Calculations on β-Ga₂O₃ (C2/m) with HSE06 yield a calculated smallest direct gap of 4.132 eV. Measurements on Ga2O3 (C2/m) find a smallest direct gap of 4.9 eV (β, ARPES).

With LDA, we obtain for Bi₂Ga₂In₃P₃ (R3m) (on the lattice of In3Ga2P3Sb2) a calculated band gap of 0.00 eV.

With PBEsol, we obtain for Al₅Ti₃ (Fmm2) a lowest optical phonon at the zone centre (negative if imaginary) of 93.81 cm⁻¹.

With LDA, we obtain for BiI₂PTe₂ (Pm) a lowest optical phonon at the zone centre (negative if imaginary) of 50.08 cm⁻¹.

Calculations on CuGaS₂ (Cc) with PBEsol (remark: doubtful: it relaxed to a cell whose proportions differ from the given one's by over 8%) yield a formation energy of -0.62 eV/atom.

With rVV10, we obtain for Br₄Li₂Mg (Cmmm) (+1.5% shear strain between [100] and [001]) an energy relative to the unstrained cell of 0.177 meV/atom and a shear stress of 0.161 GPa.

Calculations on Be₂HgSSe₂ (P3m1) with r²SCAN+D3(BJ)+SOC yield a volume of 19.3 Å³/atom.

With PET-OMat-S (machine-learned potential), we obtain for BaLuPd2P2 (P-3m1) a bulk modulus of 87 GPa.

With r²SCAN, we obtain for MoN₃Sc (Cmcm) a formation energy of -1.02 eV/atom.

With PBEsol, we obtain for IrRh₃ (Pmmm) a density of states within about 0.2 eV of the Fermi level of 1.191 states/eV per atom, a mean Fermi velocity of 4.433 10⁵ m/s, a Drude plasma energy (mean over directions) of 9.002 eV and a resistivity times mean free path, ρλ (mean over directions) of 3.928 10⁻¹⁶ Ω m².

Calculations on AuCu₂Y₃ (P4/mmm) with optB88-vdW yield a formation energy of -0.52 eV/atom.

With r²SCAN, we obtain for Al₃PSb₂ (Pmm2) a lowest optical phonon at the zone centre (negative if imaginary) of 55.86 cm⁻¹, a mean lattice thermal conductivity at 300 K of 25.66 W/(m K) and a mean lattice thermal conductivity at 300 K with a single isotope of each element of 26.15 W/(m K).